Calculated properties

Sn₂TeSSe₂, free-standing 2D crystal, in-plane strain: +0.75%, biaxial
functional: HSEsol
theoretical band gap: 0.00 eV

β-Na₃SbS₄
functional: HSE
theoretical band gap: 3.15 eV